Computed values

vdW-DF2 predicts that GaMe3 adsorbed on bare WC(0001), ending in W (associative (non-dissociative) adsorption at 1.14 nm⁻²) (remark: at best metastable, as a reacted form is lower in r2SCAN+rVV10) has a shortest bond from adsorbate Ga to surface W of 2.84 Å.